First-principles data

When Cr2AlB [P63/mmc] (+1.6% uniaxial strain along [11-20]) is calculated with DFT-r2SCAN, the lattice constant c is 12.53 Å, the density is 5.197 g/cm³, the mean distance to the nearest neighbour is 2.154 Å, the shortest distance from Cr to its first shell of neighbours is 1.999 Å, the longest distance from Cr to its first shell of neighbours is 2.011 Å and the mean transverse strain is -0.411 %. We ran DFT-r2SCAN on Nb2O5 [C2/m] (under uniaxial strain of +1.6% in the [100] direction) (remark: doubtful: two programs disagree under PBEsol) and found that its lattice constant c is 5.612 Å. We ran DFT-r2SCAN on TlPF6 [R-3m] and found that its lattice constant c is 7.404 Å, its density is 4.926 g/cm³, its mean distance to the nearest neighbour is 1.789 Å and its longest distance from Tl to its first shell of neighbours is 3.061 Å. When TlPF6 (cubic, Fm-3m) is measured, the density is 4.6 g/cm³. When Pt2RhSc [P4/mmm] (under uniaxial strain of -1% in the [100] direction) is calculated with DFT-r2SCAN, the lattice constant c is 4.011 Å, the density is 14.55 g/cm³, the mean distance to the nearest neighbour is 2.767 Å, the shortest distance from Pt to its first shell of neighbours is 2.767 Å, the longest distance from Pt to its first shell of neighbours is 2.811 Å and the mean transverse strain is 0.345 %.